Computed values

| compound | symmetry | case | theory | remark | magnetization M [μ_B/atom] | experiment |
|---|---|---|---|---|---|---|
| L12 Mn3Ge | - | -2.4% uniaxial deformation along [001] | LAK | - | 2.92 | unstrained Mn3Ge (D0_22, I4/mmm): saturation moment per atom 0.23 μB (298 K, composition Mn3.4Ge) |
| MnAl | Cmcm | - | HSE | - | 1.80 | - |
| MnTiF6 | P-1, No. 2 | - | DD-r2SCANH | - | 0.00 | - |
| 1T-Gd2CCl2 | P-3m1, No. 164 | - | r2SCAN+SOC | - | 2.79 | - |
| Sr3CoO6 | C2/m | - | HSE | - | 0.30 | - |
| CuF | I4/mmm | - | DFT-LDA | - | 0.00 | - |
| TaV2MoO6 | R3, No. 146 | under 5 GPa | r²SCAN | doubtful | 0.30 | - |
| W3Co | Pm-3n, No. 223 | keeping the V3Co lattice | GGA-PBEsol | doubtful: two programs disagree under PBEsol | 0.02 | - |